Computed values

r²SCAN run on silicon(IV) oxide (Ibam, orthorhombic) (remark: has imaginary modes) finished: lowest phonon frequency ω_min (imaginary shown as negative) = -45 cm^-1, highest phonon frequency ω_max = 1274 cm^-1, frequency of the highest longitudinal optical (LO) mode at the Γ point = 1274 cm^-1
r²SCAN run on lithium superoxide (P2₁/c, monoclinic) (remark: has imaginary modes) finished: lowest phonon frequency ω_min (imaginary shown as negative) = -28 cm^-1